First-principles data

| crystal | system | method | remark | valence band maximum of the slab's upper half relative to vacuum [eV] | vacuum-referenced CBM projected on the upper half of the slab [eV] |
|---|---|---|---|---|---|
| GaN(10-10) (initially clean) + 4.1 HBr(ads) per nm² | periodic surface cell, 0.99 nm² in area | r²SCAN+rVV10 | - | -7.10 | -3.98 |
| H-passivated 4H-SiC(0001), one H per surface Si, after H→Br exchange of 12.2 atoms per nm² | periodic surface cell, 0.98 nm² in area | HSE06//r²SCAN+rVV10 | a rebuilt layer, which a real surface needn't reach; on the hexagonally stacked one of this polytype's two terraces; r2SCAN+rVV10 missed its lab check on level shifts | -4.54 | -3.82 |
| β-Si3N4(0001) with 6.0 OH and 6.0 NH per nm², after replacing 2.0 OH per nm² by Br | 1.50 nm² cell | HSE06//r²SCAN+rVV10 | the starting surface has a lower form | -7.22 | -1.23 |
| Cl-adsorbed In0.5Ga0.5As(110) (θ = 16.5 Cl/nm², initially adsorbate-free surface) | periodic surface cell, 1.46 nm² in area | HSE06//r²SCAN+rVV10 | a rebuilt layer, which a real surface needn't reach; r2SCAN+rVV10 missed its lab check on level shifts; the alloy is an ordered stand-in | -7.63 | -5.91 |
| fluorinated anatase TiO2(001), with 4.7 terminal F per nm², after adsorbing 0.8 HF per nm² | 1.28 nm² cell | HSE06//r²SCAN+rVV10 | a rebuilt layer, which a real surface needn't reach | -9.48 | -5.52 |
| initially bare tetragonal SrTiO3(001), TiO2-ended, after replacing 2.5 O per nm² by 2 Cl each | 1.21 nm² cell | HSE06//r²SCAN+rVV10 | - | -8.59 | -5.20 |
| hydroxylated m-ZrO2(001) [7.5 bridging OH nm⁻², 7.5 OH nm⁻² → Br] | periodic surface cell, 1.07 nm² in area | r²SCAN+rVV10 | - | -7.35 | -4.04 |
| initially bare hexagonal La2O3(0001), after adsorbing 1.7 HBr per nm² | 1.20 nm² cell | HSE06//r²SCAN+rVV10 | - | -6.79 | -1.75 |